Computed values

At the r2SCAN level, the (20-1) face of lutetium oxysulfate in C2/c shows a surface energy of 0.82 J/m2.
According to r2SCAN, the (01-15) surface of Nb3Mo4 in R-3m has a surface energy of 3.21 J/m2.
According to r2SCAN, the (101) face of keatite (silicon dioxide) in P4_32_12 has a surface energy of 1.70 J/m2. In the lab, SiO2 (phase not stated) shows a mean surface energy of 0.307 J/m² (silica).
According to r2SCAN, the (001) face of TaPdPt2 in I4/mmm has a surface energy of 2.18 J/m2.
According to r2SCAN, the (001) face of ordered RuTe1.5Se0.5 in P2_1 has a surface energy of 0.84 J/m2.
According to r2SCAN+U, the (121) surface of NiGa2O4 in Imma has a surface energy of 1.68 J/m2.
At the r2SCAN level, the (112) face of BaPd2Sb2 in P4/nmm shows a surface energy of 0.63 J/m2.
At the r2SCAN level, the (30-32) face of Rh2Si in P-62m shows a surface energy of 1.98 J/m2.
At the r2SCAN+rVV10 level, the (10-15) face of NbOF in P6_3mc (remark: may be polar) shows a surface energy of 1.20 J/m2.
According to r2SCAN, the (111) face of LiAuSb in F-43m has a surface energy of 0.59 J/m2.
According to r2SCAN, the (001) face of GdBiCr2O6 in Pmn2_1 has a surface energy of 1.43 J/m2.
According to r2SCAN, the (100) face of RbKTiMoN4 in Pca2_1 has a surface energy of 1.48 J/m2.
At the r2SCAN+rVV10 level, the (10-12) face of InNbBr6 in P312 (remark: may be polar) shows a surface energy of 0.15 J/m2.
At the r2SCAN level, the (10-11) face of RaPo in P6_3/mmc shows a surface energy of 0.44 J/m2.
At the PBEsol level, the (110) face of Ca8Pd7Ag in Pm-3m shows a surface energy of 0.77 J/m2.
According to r2SCAN, the (001) face of Nb2FeOsSb2 in P-4m2 (non-spin-polarized) has a surface energy of 2.35 J/m2.
According to r2SCAN+rVV10, the (210) face of BaIrP in P2_13 has a surface energy of 1.17 J/m2.
At the r2SCAN level, the (01-12) face of GaAlO3 in R3c shows a surface energy of 1.75 J/m2.
According to r2SCAN, the (101) face of Sc2InS4 in C2/m has a surface energy of 0.36 J/m2.
According to r2SCAN, the (110) face of CaCoH3 in Pm-3m has a surface energy of 1.20 J/m2.
According to r2SCAN, the (001) face of Mo2CrSi2B6P12 in C2 (non-spin-polarized) has a surface energy of 0.28 J/m2.
According to r2SCAN+rVV10, the (100) face of PbMo3Te3 in Imma has a surface energy of 0.31 J/m2.
According to r2SCAN, the (110) surface of Ti2GeO6 in P42/mnm has a surface energy of 0.71 J/m2.
At the r2SCAN level, the (10-11) surface of Ta16CuGa7C4 in R3m shows a surface energy of 2.32 J/m2.
At the r2SCAN+rVV10 level, the (011) face of Cd2In6Sn2AsP9 in C2 shows a surface energy of 0.82 J/m2.
According to r2SCAN, the (112) face of ordered Ge0.25Si0.75 in I-42d (remark: may be polar) has a surface energy of 1.56 J/m2.
According to r2SCAN, the (100) face of PmCu2BS4 in Ama2 has a surface energy of 0.48 J/m2.
According to r2SCAN+rVV10, the (011) face of ordered Cs2Te1.5S1.5 in P1 has a surface energy of 0.28 J/m2.
According to r2SCAN, the (001) face of PtGa5 in I4/mcm (remark: perhaps lowered by a distortion) has a surface energy of 0.72 J/m2.
According to r2SCAN, the (011) surface of Co2CdIn5 in Cccm has a surface energy of 0.59 J/m2.
At the r2SCAN level, the (101) face of Zr2N in P4_2/mnm shows a surface energy of 2.31 J/m2.
At the r2SCAN level, the (0001) surface of LiCa2Pd3 in R-3m shows a surface energy of 0.97 J/m2.